DFT results

When an O atom (bonded to 1 In, 2 Ga and 1 Zn; 2.85 Å from the defect) at an O vacancy holding two H (charge +2; as one H on metal and a hydroxyl; the missing O was bonded to 1 In, 1 Ga and 1 Zn; nearest metals Zn at 1.9 Å, Ga at 2.0 Å, In at 2.5 Å, Ga at 2.7 Å and Ga at 3.1 Å) in amorphous InGaZnO4 is calculated with DFT (r2SCAN) (remark: such values missed their lab check; a learned potential made the glass), the oxygen-17 quadrupolar coupling C_Q is 3.54 MHz and the asymmetry parameter η of the electric field gradient tensor is 0.83.
When an O atom (bonded to 1 In and 3 Zn; 3.44 Å from the defect) at interstitial H (charge +1; as a hydroxyl; nearest metals Zn at 2.5 Å, Zn at 2.5 Å, Zn at 2.6 Å, Zn at 2.7 Å and Ga at 3.2 Å) in amorphous InGaZnO_x (In/Ga/Zn molar ratio 1/1/4) is calculated with LAK on r2SCAN geometries (remark: such values missed their lab check; a learned potential made the glass; the sign means little, as η is near 1), the oxygen-17 quadrupolar coupling C_Q is -2.57 MHz.
We ran r2SCAN with semicore states on an O atom (bonded to 2 In and 1 Ga at 1.81 to 2.24 Å) in amorphous In-Ga-O with In:Ga = 3:1 (defect-free, quenched sample 2) (remark: such values missed their lab check; a learned potential made the glass) and found that its oxygen-17 quadrupolar coupling C_Q is 3.97 MHz.
When an O atom (bonded to 1 In and 1 Ga; to 1 In and 2 Ga without the defect; 3.39 Å from the defect) at an O vacancy (charge +2; the missing O was bonded to 1 In and 2 Ga; nearest metals In at 1.9 Å, Ga at 2.0 Å, Ga at 2.1 Å, In at 3.3 Å and In at 3.4 Å) in amorphous In-Ga-O with In:Ga = 1:2 is calculated with HSE06 on r2SCAN geometries (remark: such values missed their lab check; a learned potential made the glass; includes a lasting rearrangement of the glass), the oxygen-17 quadrupolar coupling C_Q is 5.69 MHz.
We ran DFT (r2SCAN) on an O atom (bonded to 3 Ga; 3.76 Å from the defect) at interstitial H (charge -1; as a hydroxyl; nearest metals Ga at 2.4 Å, Ga at 2.7 Å, In at 2.7 Å, Ga at 2.9 Å and Ga at 3.6 Å) in amorphous In-Ga-O with In:Ga = 1:5 (remark: such values missed their lab check; a learned potential made the glass; metals trap two of the electrons, and in HSE06 such forms are almost never as stable as charge +1; includes a lasting rearrangement of the glass) and found that its oxygen-17 quadrupolar coupling C_Q is 5.12 MHz and its asymmetry parameter η of the electric field gradient tensor is 0.51.
We ran LAK on r2SCAN geometries on an O atom (bonded to 2 In and 1 Ga at 1.82 to 2.17 Å) (the lower in coupling of 2 such) in amorphous InGaZnO_x (In/Ga/Zn molar ratio 2/1/1) (defect-free, quenched sample 5) (remark: such values missed their lab check; a learned potential made the glass) and found that its oxygen-17 quadrupolar coupling C_Q is 4.31 MHz.
We ran LAK on r2SCAN geometries on an O atom (bonded to 1 In and 4 Zn; 2.79 Å from the defect) at an O vacancy holding two H (charge 0; as two H on metals; the missing O was bonded to 1 In and 3 Zn; nearest metals Zn at 1.9 Å, Zn at 2.1 Å, Zn at 2.2 Å, In at 2.3 Å and Zn at 3.0 Å) in amorphous In-Zn-O with In:Zn = 1:3 (remark: such values missed their lab check; a learned potential made the glass; the sign means little, as η is near 1) and found that its oxygen-17 quadrupolar coupling C_Q is 1.67 MHz.
We ran DFT (r2SCAN) on an O atom (bonded to 1 In and 2 Ga; 3.25 Å from the defect) at an O vacancy holding one H (charge -1; as H on metal; the missing O was bonded to 1 In and 2 Ga; nearest metals In at 1.6 Å, Ga at 1.7 Å, Ga at 2.0 Å, Zn at 3.4 Å and In at 3.8 Å) in amorphous InGaZnO_x (In/Ga/Zn molar ratio 1/2/1) (remark: such values missed their lab check; a learned potential made the glass; metals trap two of the electrons, and in HSE06 such forms are almost never as stable as charge +1) and found that its oxygen-17 quadrupolar coupling C_Q is 4.67 MHz and its asymmetry parameter η of the electric field gradient tensor is 0.09.